Computed values

crystal & case & functional & remark & result \\
\hline
monoclinic ZrO₂ & Au_Zr, net magnetization 1 μB (q = 0), 0 μB (q = -1) & HSE06 & one charge is never the lowest (negative U); from an extrapolated curve; such barriers missed their lab check, and real ones can be far lower & Marcus barrier for electron capture in charge state 0 1.44 eV \\
amorphous Si3N4 with 4.3 F and 4.3 NH per nm² & etch step (*N)2SiF2 + Cl(g) → (*N)SiClF2 + *N• (Cl• breaking the Si-N back bond, from the Si side; once the site has reacted with 1 HF), at a site where one Si atom starts bonded to F at 1.58, F at 1.58, N at 1.73, N at 1.74 Å, 1.16 nm² cell & r²SCAN+rVV10 & not checked against measurements; its edge-sharing tetrahedra may be unusually reactive; one patch of a glass that a learned potential made; one site of one small amorphous model; the product is barely a minimum; the surface is metastable, as it has a lower form; without the halogen atom's spin-orbit coupling & ΔE_rxn (separated reactants → product) -0.11 eV \\
α-cristobalite SiO2(101) with 2.4 OSiMe3 and 2.4 OH per nm² & C atom (in a molecule with no bond to the surface; bonded to 3 H and N; one of 4 alike) of intact adsorbed W(NtBu)2(NMe2)2, coverage 0.61 per nm² & HSE06 ΔSCF on r²SCAN+rVV10 geometries & its lab check passed, but had no case like this; one of several forms of this termination & C 1s BE (vs. E_vac of the adsorbate-free surface, one-point calibration to experiment) 289.98 eV \\
bare Mo(110) slab & O atom (in C11H10Co2O5; bonded to C, and to Mo of the surface; one of 2 alike) of the adsorbed product of the step CCTBA → CO* + C11H10Co2O5* (CCTBA dissociates at its Co-C bond), areal coverage of 0.89 per square nanometer & r²SCAN+rVV10 & the product may have lower forms & bond distance R(O–C) 1.26 Å; O–Mo bond length to the surface 2.16 Å; Δz above the uppermost heavy atom of the adsorbate-free surface 2.2 Å \\